We ran r2SCAN+rVV10 on C18H26 (P-1) and found that its calculated least direct gap is 3.01 eV.

We ran DFT (r2SCAN) on Zr4C2BiP (P-6m2) and found that its states at Fermi level with spin-orbit coupling is 0.46 per eV per atom.

When strontium actinium vanadium oxide (SrAcVO4) (I4mm) is calculated with r2SCAN+U, the mean electron effective mass is 0.88 electron masses.

We ran r2SCAN+U shifted to the HSE06 gap on strontium chromium fluoride (SrCrF6) (C2/m) and found that its refractive index at long wavelengths is 1.64, its electronic permittivity is 2.68, its refractive index at 589 nm is 1.67, its birefringence at long wavelengths is 0.088, its birefringence at 589 nm is 0.100 and its Abbe number is 25.

We ran r2SCAN+rVV10 on cesium yttrium uranium telluride (Cs2Y2UTe6) (C2/m) and found that its field gradient Vzz (Cs) is -8.44 ×10²¹ V/m², its field gradient's asymmetry (Cs) is 0.02, its quadrupole coupling size (Cs) is 0.700 MHz, its highest NQR line (Cs) is 0.150 MHz, its field gradient Vzz (Y) is 0.134 ×10²¹ V/m² and its field gradient's asymmetry (Y) is 0.47.

We ran DFT (r2SCAN) on Ca2Rh3IrAs4 (P-4m2) and found that its interband ε2 (0.5 eV) is 61, its interband ε2 (0.75 eV) is 45, its interband ε2 (1 eV) is 29, its interband ε2 (1.25 eV) is 24, its interband ε2 (1.5 eV) is 22 and its interband ε2 (2 eV) is 13.

When Ce(SeO3)2 (P21/c) is calculated with DFT (r2SCAN), the calculated least direct gap is 1.48 eV.

When La4Hf3O12 (P-1) is calculated with DFT (r2SCAN), the electron mass (at 24° from [01−1]) is 0.87 m_e, the electron mass (at 18° from [111]) is 1.1 m_e and the electron mass (at 3° from a) is 2.8 m_e.

When LaFeRu (Imma) is calculated with DFT (r2SCAN), the field gradient Vzz (La) is -7.52 ×10²¹ V/m², the field gradient's asymmetry (La) is 0.62, the quadrupole coupling size (La) is 37.5 MHz, the highest NQR line (La) is 7.70 MHz, the field gradient Vzz (Fe) is -5.21 ×10²¹ V/m² and the field gradient's asymmetry (Fe) is 0.60.

We ran DFT (r2SCAN) on sodium hafnium oxide (Na6Hf2O7) (P-1) and found that its energy above hull is 12 meV/atom, its cohesive energy is 5.14 eV/atom, its density is 5.21 g/cm³ and its formation energy with spin-orbit coupling is -2.536 eV/atom.

We ran r2SCAN+rVV10 on Fr3SiTe3 (C2/m) and found that its energy above hull is 0.0 meV/atom, its density is 5.47 g/cm³ and its formation energy with spin-orbit coupling is -0.960 eV/atom.

When Sc10Ge3Si3 (P-62m) is calculated with DFT (r2SCAN), the shear modulus is 75.0 GPa, the Young's modulus is 177 GPa, the Poisson ratio is 0.18, the density is 3.93 g/cm³, the hydrostatic bulk modulus is 90.5 GPa and the universal anisotropy index is 0.09.

When ZrMnNi intermetallic (Imma) is calculated with DFT (r2SCAN), the mean spins with what they induce (Mn) is 2.7 μB.

We ran r2SCAN+rVV10 on iridium vanadium telluride (IrVTe4) (Cm) and found that its states at the Fermi level is 0.49 per eV per atom.

When Ta2MoRh intermetallic (Fm-3m) is calculated with DFT (r2SCAN), the nearest neighbours (Ta–Mo) is 2.76 Å and the nearest neighbours (Ta–Rh) is 2.76 Å.

When DyNiGa intermetallic (Pnma) is calculated with DFT (r2SCAN), the nearest neighbours (Ni–Ga) is 2.48 Å and the nearest neighbours (Dy–Ni) is 2.80 Å.